Calculated properties

- parallel bilayer of boron phosphide midway between Ab Bc and Ab Ca stacking, stacking sequence read from the bottom up, capital letters denote anions: HSE06-D3(BJ) on r2SCAN+rVV10 geometries (remark: not checked against measurements; sensitive to the layer spacing, which this method didn't relax) energy relative to Ab Bc stacking 11.96 meV per unit cell